When TiMo3S6Te2 in P3m1, No. 156 is calculated with rMS-RPBEl, the theoretical band gap E_g is 0.00 eV.
When TiCo4Ir in F-43m is calculated with rev-vdW-DF2, the magnetization M is 0.97 μB/atom.
As measured, unstrained UCuSn (CaIn2 type, P63/mmc) has a band gap of 0 eV (a metal, no gap). We ran LDA (VWN) on UCuSn in P63/mmc (+3% biaxial strain in the (0001) plane) and found that its theoretical band gap E_g is 0.00 eV.
We ran rev-vdW-DF2 on ordered WVS0.5Te3.5 in P3m1, No. 156 (biaxial ε_∥ = -2%, (0001) plane) and found that its density of states within about 0.4 eV of the Fermi energy is 0.487 states/eV per atom, its spin polarization near the Fermi level is -7.01 %, its highest spin magnetic moment among all atomic sites is 0.770 μ_B, its energy relative to the unstrained structure is 9.269 meV per atom and its average of the two in-plane principal stresses (tension taken as positive) is -2.969 GPa.
We ran RPA@r2SCAN on indium monobismuthide in Fm-3m, No. 225 and found that its formation energy per atom is 0.05 eV/atom.
When SbAl4BAs6 in P3m1, No. 156 is calculated with OFR2, the average volume per atom is 22.7 Å3/atom.
We ran HSE06 on AgHg2GaS2Se2 in Cm (on the lattice of AgCd2GaS2Se2) and found that its theoretical smallest valence-to-conduction band gap at the same k-point is 0.661 eV.
We ran PET-OMat-S (machine-learned potential) on ordered Co2Sn0.5Ge0.5 in Pmc21, No. 26 and found that its average volume per atom is 12.7 Å3/atom.
We ran r2SCAN+D3(BJ) on Sn2S3Se in P3m1 and found that its theoretical band gap E_g is 1.02 eV.
In experiments on As (grey amorphous) at ambient pressure, the band gap is 1.2 eV (300 K). When gray As in R-3m (at 0.5 GPa) is calculated with HSE12s, the theoretical band gap E_g is 0.00 eV.
We ran SG4 on Sb2Ga3As5 in Imm2, No. 44 and found that its formation energy per atom is -0.05 eV/atom.
When TiCo in Pm-3m (-2% biaxial strain in the (110) plane) is calculated with PBEsol, the average volume per atom is 12.5 Å3/atom.